Calculated properties

When B2NP (C2/m) is calculated with LDA (remark: doubtful: it includes the strain energy of another functional's geometry), the formation energy is -0.38 eV/atom. When Cd4SSe2Te (P3m1) (P3m1 order with 30% unlike pairs) is calculated with PBEsol, the formation energy is -0.50 eV/atom. We ran r2SCAN on Hf4Sn2SiGeO16 (P-4m2, No. 115) and found that its formation energy is -2.89 eV/atom. We ran PET-MAD-S 1.6+D3(BJ) (machine-learned potential) on In3Ga2AlP6 (Cm) and found that its formation energy is -0.44 eV/atom. We ran MS2 on BaPd2As2 (C2/m, No. 12) (remark: doubtful: it includes the strain energy of another functional's geometry) and found that its formation energy is -0.76 eV/atom. We ran PBE on NaScSn2O6 (C2/m, No. 12) and found that its formation energy is -2.01 eV/atom. When FeCo3Pt2 (P3m1, No. 156) is calculated with r2SCAN (remark: doubtful: it includes the strain energy of another functional's geometry), the formation energy is 0.01 eV/atom. We ran r2SCAN on TiTaCo6 (P4/mmm, No. 123) (remark: doubtful: it includes the strain energy of another functional's geometry) and found that its formation energy is -0.07 eV/atom.